Simulation summary

Formula  Space group  Case  Theory  Remark  Vertical luminescence energy for conduction-band electron capture, initial defect charge -1 [eV]  Vertical photoionization energy for electron emission from charge state -2 [eV]
monoclinic HfO2  P21/c  In on Hf's site next to interstitial H, net spin 1 μB at charge -1 and 0 μB at charge -2, in a metastable form at charge -1  DD-r2SCAN  one charge is never the lowest (negative U); the pair isn't bound at some charges; such values missed their lab check  0.93  4.95